Calculated properties

isolated Cu adatom at an Ti-alloyed close-packed step edge on Cu(100) (Ti in alternate edge sites)
functional: transition-state theory on PBEsol
remark: the same calculation in r2SCAN+rVV10 missed its lab check on barriers; the added element's arrangement is assumed
jump rate per path parallel to the step at its foot, 25 °C: 210000 s⁻¹
jump rate per path parallel to the step at its foot, 100 °C: 6e+06 s⁻¹
jump rate per path parallel to the step at its foot, 250 °C: 2.7e+08 s⁻¹
jump rate per path parallel to the step at its foot, 400 °C: 2.3e+09 s⁻¹